According to r2SCAN, a Cs-on-Ba substitution (Cs_{Ba}) in tetragonal Ba2IrO4 (space group I4/mmm) (25% Cs substitution) has a density of electronic states g(E) within roughly 0.4 eV on either side of the Fermi level of 0.566 states/eV per atom.
According to PBEsol, tetragonal ScCoBN (space group P4/nmm) has a density of electronic states g(E) within roughly 0.4 eV on either side of the Fermi level of 0.365 states/eV per atom.
At the vdW-DF-cx level, orthorhombic Sr2Ag3InBi4 (space group C222) shows a density of electronic states g(E) within roughly 0.4 eV on either side of the Fermi level of 0.303 states/eV per atom.
At the LDA level, orthorhombic MgPd2 (space group Pnma) shows a density of electronic states g(E) within roughly 0.4 eV on either side of the Fermi level of 0.349 states/eV per atom.
According to LDA, orthorhombic CaAg2Sn2 (space group Fmmm) has a density of electronic states g(E) within roughly 0.4 eV on either side of the Fermi level of 0.390 states/eV per atom.
According to r2SCAN, Ta3Si2 (space group P4/mbm) has a density of electronic states g(E) within roughly 0.4 eV on either side of the Fermi level of 0.489 states/eV per atom, a VRH shear modulus G of 125.8 GPa, a Young's modulus (Voigt–Reuss–Hill average) of 318.0 GPa, a C11 of 385.0 GPa, a C12 of 160.8 GPa and a C13 of 151.7 GPa.
At the r²SCAN+rVV10 level, a Nb-on-Hf substitution (Nb_{Hf}) in monoclinic HfCr2Al5 (space group C2/m) (substitution level 1/4) shows a density of electronic states g(E) within roughly 0.4 eV on either side of the Fermi level of 0.372 states/eV per atom, a spin polarization around the Fermi energy of -16.67 %, a total magnetization of the cell of 26.18 μ_B and a highest spin moment of any atom of 3.231 μ_B.
At the HSE06 level, cubic Ti2Rh6B (space group Fm-3m) shows a density of electronic states g(E) within roughly 0.4 eV on either side of the Fermi level of 0.411 states/eV per atom.
According to r²SCAN+D3(BJ), tetragonal ZnRu7Si8 (space group I4/mmm) (near configuration) has a density of electronic states g(E) within roughly 0.4 eV on either side of the Fermi level of 0.239 states/eV per atom.
According to PBEsol, neutral Cu on the Ag site (Cu_{Ag}) in rhombohedral Sc4Pt2AgCu (space group R-3m) (supercell of 32 atoms) has a density of electronic states g(E) within roughly 0.4 eV on either side of the Fermi level of 0.697 states/eV per atom.
According to HSE06, a neutral vacant Fe site (Va_{Fe}) (site 2 of 3) in orthorhombic Fe4Co3NiB4 (space group Amm2) (supercell of 36 atoms) (remark: doubtful: the cells may be in different spin or electronic states, so their differences needn't come from the stated change) has a density of electronic states g(E) within roughly 0.4 eV on either side of the Fermi level of 0.268 states/eV per atom, a spin polarization around the Fermi energy of -12.08 %, a total magnetization of the cell of 44.39 μ_B and a highest spin moment of any atom of 3.048 μ_B.
According to OFR2, the neutral Rh self-interstitial (Rh_{i}) in tetragonal Ca2RuRh3Si4 (space group P-4m2) (supercell of 30 atoms) has a density of electronic states g(E) within roughly 0.4 eV on either side of the Fermi level of 0.388 states/eV per atom.
At the r²SCAN+rVV10 level, a C-on-O substitution (C_{O}) (3-fold site) in orthorhombic PdAgO3 (space group Cmmm) (substitution level 1/18) shows a density of electronic states g(E) within roughly 0.4 eV on either side of the Fermi level of 0.336 states/eV per atom.
At the HSE06 level, a neutral interstitial O atom (O_{i}) in monoclinic CoPdAs6 (space group C2/m) (supercell of 32 atoms) (remark: doubtful) shows a density of electronic states g(E) within roughly 0.4 eV on either side of the Fermi level of 0.286 states/eV per atom.
According to r²SCAN+SOC, a Ta-on-Y substitution (Ta_{Y}) in monoclinic YScPt2 (space group P2_1/m) (substitution level 1/8) has a density of electronic states g(E) within roughly 0.4 eV on either side of the Fermi level of 0.477 states/eV per atom.
At the OFR2 level, a Hf-on-La substitution (Hf_{La}) (next to 8 Ag and 6 La) in tetragonal La5Ag3 (space group P4/mmm) (substitution level 1/20) shows a density of electronic states g(E) within roughly 0.4 eV on either side of the Fermi level of 1.223 states/eV per atom.